Within r2SCAN on r2SCAN+rVV10 geometries, a surface Hf atom (bonded to 4 O and 2 F, and to C of the adsorbate; 1.1 Å below the adsorbate-free surface's top heavy atom) beside intact adsorbed SiMe3(NHSiMe3) on fluorinated monoclinic HfO2(001), with 7.6 bridging F per nm² (coverage 0.95 per nm²) (remark: one of several forms of this termination; the surface is metastable, as it has a lower form) is found to have a Bader charge of Hf (ground state) of 2.64 e.